First-principles data

PBEsol (partly with r²SCAN force constants) + T-matrix and Boltzmann transport run on 4H-silicon carbide, substitutional tellurium impurity at the carbon site, 4H polytype, quasi-cubic C site, charge q = 0, defect density 1 × 10²⁰ cm⁻³, orientation-averaged (remark: the same calculation in r2SCAN missed its lab check; from a small supercell, whose images affect the defect strongly) finished: reduction of the lattice thermal conductivity at 300 K = 71 %, added thermal resistivity at 300 K = 5.7 m K/kW